Calculated properties

Calculations on Cu-site Mg in amorphous Cu50Ta50 (averaged over sites) with RPBE on r2SCAN geometries (remark: the same calculation in r2SCAN missed its lab check; a learned potential made the glass; only 1 site gave a value; sites were chosen for an easy hop of the host's atom) yield an activation energy of the vacancy hop relative to Cu's own (barrier difference less binding) of -0.34 eV.
Calculations on Cu-site Ru in amorphous Cu50Ta50 (averaged over sites) with RPBE on r2SCAN geometries (remark: the same calculation in r2SCAN missed its lab check; a learned potential made the glass; only 2 sites gave a value; sites were chosen for an easy hop of the host's atom) yield an activation energy of the vacancy hop relative to Cu's own (barrier difference less binding) of 0.07 eV.